[r²SCAN] Y3Rh9Si2Sb3 (P-62m): density of states at the Fermi energy including spin-orbit interaction = 0.44 per eV per atom
[r²SCAN+U] monoclinic La₃Al₂VO₉ (C2/m): largest sphere-integrated spin magnetisation = 1.45 Bohr magnetons